First-principles data

amorphous In-Zn-O with In:Zn = 1:3, O atom (bonded to 1 In and 3 Zn; 3.13 Å from the defect) at an O vacancy (charge 0; the missing O was bonded to 2 In and 1 Zn; nearest metals Zn at 1.2 Å, In at 1.9 Å, In at 2.1 Å, Zn at 3.2 Å and Zn at 3.4 Å) / LAK on r²SCAN geometries (remark: such values missed their lab check; a learned potential made the glass) / oxygen-17 quadrupolar coupling C_Q 2.09 MHz
an adatom of Cs on free-standing monolayer h-BN / dielectric-dependent range-separated hybrid r²SCAN (remark: the electrons may not be bound; the conduction band edge is a weakly bound state; such values missed their lab check) / transition level ε(+/0) measured down from the CBM 2.89 eV
Al2SbAs in P-4m2, zirconium replacing aluminum (ZrAl), chemically ordered alloy / DD-RSH-CAM (remark: a further charge may be stable; this method missed its lab check) / max. stable charge state q 1 e / lowest stable charge state 0.00 e
Ge, sulfur–oxygen complex (S_Ge–O_i), at the measured lattice, charge +2, Cs symmetry, atom: the defect's O, with 2 Ge as neighbours / r2SCAN / Einstein frequency along the stiffest axis (all other atoms fixed) 800 cm⁻¹ / Einstein wavenumber along the intermediate principal axis (all other atoms fixed) 368 cm⁻¹ / single-atom vibrational frequency in the softest direction with all other atoms frozen 115 cm⁻¹
MoO(CH2CHCH2)(a) → MoO(a) + CH2CHCH2(a) on the molybdenum (111) surface / optB88-vdW//rev-vdW-DF2 (remark: the same calculation in rev-vdW-DF2 missed its lab check; DFT didn't follow the whole path) / forward barrier Ea,fwd, referenced to the adsorbed reactant 0.53 eV
H3O⁺-assisted hydrolysis of TaO(OH)2–OTaO(OH)2 (a cluster mimicking Ta2O5) at the Ta–O bond in water, 3 extra explicit H2O, [etchant] = 1 M, hydrolysis pathway / PBE0-D3(BJ)/SMD//B3LYP-D4 (remark: this method missed its lab check; includes the metal's uptake of water; the metal may hold too few waters; forms with a further bridge, which can be much lower, were left out) / Gibbs free energy of the reactant complex relative to the separated reactants at 25 °C -72.7 kJ/mol / free energy change from the separate reactants to the Ta-O bond-breaking transition state at 25 °C -10.0 kJ/mol / Gibbs free energy change from the separated reactants to the product complex at 25 °C -24.6 kJ/mol
tetragonal perovskite BaTiO3, rhodium replacing barium (RhBa) / r2SCAN (remark: the perfect host is probably unstable at 0 K) / Q_Bader(Rh), q = +3 1.64 e / Q_Bader(Rh), q = +2 1.55 e / Q_Bader(Rh), q = +1 1.29 e / Q_Bader(Rh), q = 0 0.94 e / Q_Bader(Rh), q = -1 0.60 e
bare Al(111) substrate, ordered monolayer of the amine C6H7N (R-NH2 → RNH2*, R = phenyl), 4.15 × 10¹⁴ molecules/cm², 2 per cell / BEEF-vdW on rev-vdW-DF2 geometries (remark: this kind of calculation missed its lab check; such changes were mostly too negative; a thicker slab binds a little more weakly; not every molecule is bonded to the surface) / coating-induced work function change -1.40 eV